DFT results

Q: What does r²SCAN give for hexagonal HfN2Zr (P6_3/mmc, no. 194)?
A: The atomic volume is 11.8 Å³ per atom.

Task: estimate the HSE06 result for monoclinic AgCuS4SiZn (Pc, no. 7).
Answer: atomic volume 19.6 Å³ per atom